Simulation summary

CsGeTeS2 [P1, #1] by DFT (LDA) (remark: doubtful) -> mean electron mass 0.63 electron masses
Pt2Te [P63/mmc, #194], +1.5% strain applied along the [1-100] axis by CHGNet 0.3.0 (machine-learned potential) -> volume 19.9 Å³ per atom
NiAu2Zn [P4/mmm, #123] by MACE-MPA-0 (machine-learned potential) -> energy of formation -0.11 eV per atom
TlGeSbCl6 [P312, #149] by OFR2 -> hole mass (harmonic mean over directions) 0.688 m_e
PbTiO3 [Pm-3m], on the lattice of PbWO3 by HSE12 -> lowest optical phonon at the zone centre (negative if imaginary) -258.3 cm⁻¹
ZnPSe2S [P-1, #2] by HSE06+D3(BJ) -> calculated band gap 2.63 eV
PbGe3Si2N8 [R3m, #160] by revPBE0+SOC -> calculated smallest direct gap 3.736 eV
InAlS3 [R3c] by DFT-PBEsol (remark: without LO-TO splitting) -> top optical phonon 366 cm⁻¹